First-principles data

| formula | space group | system | method | remark | result |
|---|---|---|---|---|---|
| Nb$_{2}$Cu | I4/mcm | (101)-oriented surface, film thickness 7.6 Å | HSE06 | - | density of states N(E) averaged over approximately E$_{F}$ ± 0.2 eV 0.913 states/eV per atom |
| Y$_{4}$Mg$_{6}$SiGe$_{3}$ | P1 | - | r2SCAN | - | density of states N(E) averaged over approximately E$_{F}$ ± 0.4 eV 0.460 states/eV per atom; excess enthalpy over a mechanical mixture of C2/m Y$_{2}$Mg$_{3}$Si$_{2}$ and C2/m Y$_{2}$Mg$_{3}$Ge$_{2}$ 1.301 meV atom⁻¹ |
| Ba$_{2}$SnBi$_{2}$ | Immm | (001)-oriented surface, film thickness 10.2 Å | HSE06 | doubtful: it includes the strain energy of another functional's geometry | surface energy per unit area 0.66 J/m2 |
| LuHCl | - | fluorine-for-hydrogen substitution in a sheet, 1/8 substitution | r2SCAN | doubtful | work function φ 3.20 eV |
| Sr$_{2}$CaPbS$_{4}$ | P2/m | aluminum-for-lead substitution, 25% Al substitution | r²SCAN+rVV10 | - | calculated largest E$_{g}$ near the Fermi energy 2.101 eV; calculated highest occupied to lowest unoccupied eigenvalue gap 0.000 eV |
| FeCoNiB$_{3}$ | Cm | neutral missing nickel atom (site 1 of 2), 36-atom simulation cell, with respect to the elemental phases | N12 | doubtful: it includes the strain energy of another functional's geometry | E$_{f}$ 2.68 eV |
| LiTaRuSi | F-43m | - | r2SCAN | - | calculated largest E$_{g}$ near the Fermi energy 0.737 eV; calculated highest occupied to lowest unoccupied eigenvalue gap 0.737 eV |
| In4N2PAs | P3m1 | Ge substituting for P, 1 in 4 | r²SCAN+SOC | doubtful: it includes the strain energy of another functional's geometry | substitution energy E$_{sub}$ 1.48 eV |
| Cs3H2Br | P-3m1 | Ba substituting for Cs (next to 6 H), 1 in 12 | AM05 | doubtful: it includes the strain energy of another functional's geometry | substitution energy E$_{sub}$ 0.41 eV |
| FePSe | P2$_{1}$/c | tellurium-for-phosphorus substitution, 1/12 substitution | PBEsol | - | substitution energy E$_{sub}$ 1.33 eV |
| RbBi$_{2}$Br$_{7}$ | P$\bar{1}$ | (010)-oriented surface, film thickness 9.1 Å | PBEsol | - | E$_{vac}$ − E$_{VBM}$ 6.86 eV |
| In9Sn2Bi | P4/mmm | neutral In interstitial, 24-atom cell | PBEsol | - | largest displacement of a host atom 1.509 Å |
| SrZn$_{3}$ | C2/m | (100)-oriented surface, film thickness 10.6 Å | r2SCAN | - | density of states N(E) averaged over approximately E$_{F}$ ± 0.4 eV 0.474 states/eV per atom |
| TaRu$_{2}$Fe | Fm$\bar{3}$m | (110)-oriented surface, film thickness 6.5 Å | PBEsol | - | net magnetic moment μ 0.90 Bohr magnetons per atom |
| LiAgAl$_{2}$S$_{4}$ | I$\bar{4}$ | neutral aluminum self-interstitial, 32 atoms/cell | HSE06 | - | calculated largest E$_{g}$ near the Fermi energy 1.647 eV; calculated highest occupied to lowest unoccupied eigenvalue gap 0.000 eV |
| La$_{6}$RuPt$_{2}$Pd | R3 | neutral missing platinum atom (next to 6 La and 1 Ru), 30-atom simulation cell, with respect to the elemental phases | r²SCAN+SOC | doubtful: it includes the strain energy of another functional's geometry | E$_{f}$ 2.42 eV |
| CaCu$_{2}$GeSe$_{4}$ | I$\bar{4}$2m | - | r²SCAN+rVV10+SOC | doubtful | m$_{h}$* (harmonic average over directions) 0.751 m0 |
| MgZn2SSe2 | I-4m2 | P substituting for Se, 1 in 10 | r2SCAN | - | total spin magnetic moment of the cell 1 μB; largest single-site spin moment (m$_{max}$) 0.394 μB |
| RuRhCoAl | P3m1 | neutral antisite aluminum on the rhodium sublattice, 36-atom simulation cell, with respect to the elemental phases | PBEsol | - | E$_{f}$ -0.30 eV |
| MnNi$_{3}$S$_{4}$ | P$\bar{4}$3m | arsenic-for-sulfur substitution, 1/16 substitution | r2SCAN | - | density of states N(E) averaged over approximately E$_{F}$ ± 0.4 eV 0.587 states/eV per atom |
| LiYI4 | P2/m | sheet, 1 layer | r²SCAN+D3(BJ) | - | E$_{vac}$ − E$_{VBM}$ 6.64 eV |
| ScAuOSe | P21 | neutral O vacancy (site 1 of 2), 32-atom cell, from the pure elements | r2SCAN | - | E$_{f}$ 6.15 eV |
| Mg$_{3}$Nb$_{6}$O$_{11}$ | P$\bar{3}$m1 | lutetium-for-magnesium substitution (6-fold site), 1/6 substitution | HSE06 | - | calculated largest E$_{g}$ near the Fermi energy 0.996 eV; calculated highest occupied to lowest unoccupied eigenvalue gap 0.000 eV |
| NiTa$_{2}$S$_{6}$ | C2/m | two-dimensional (2D) nanosheet, number of layers: 1 | HSE12s | - | E$_{vac}$ − E$_{VBM}$ 6.05 eV |